First-principles data

Formula	System	Theory	Remark	Net s spin on the atom (in its PAW sphere) [electrons]	Net p spin on the atom (in its PAW sphere) [electrons]
InGaZnO₄ in a low-density amorphous state at 4.75 g/cm³	O atom (neighbours Ga at 1.86 Å (which has 4 O), Zn at 1.91 Å (3 O), Ga at 2.05 Å (5 O); 2.7 Å from the defect) at interstitial H (charge 0; as H on metal; nearest metals Zn at 1.6 Å, Ga at 3.5 Å, Ga at 4.1 Å, Ga at 4.2 Å and In at 4.4 Å)	LAK on r2SCAN geometries	a learned potential made the glass; this form is never the stable one in HSE06	0.006	0.142